crystal	space group	case	method	result
Al3B3N5P	P3m1	-	PBE+D3(BJ)	conduction-band effective mass 0.51 m_0
monoclinic Pt₂Ni₂GeSi₃	Pm, #6	(001)-plane biaxial strain: +1.6%	PBEsol	longest Ni–neighbour distance in the first coordination sphere 2.900 Å; strain component in the direction normal to (001) -1.636 %